First-principles data

gaseous Al(GeH3)Cl2, name: dichloro(germyl)aluminium by ωB97X-D3(BJ) → Al-Ge distance 2.435 Å, Al-Cl distance (center to ligand) 2.086 Å, Cl-Al-Cl angle 117 degrees, smallest Cl-Al-Ge angle 121 degrees, largest Cl-Al-Ge angle 122 degrees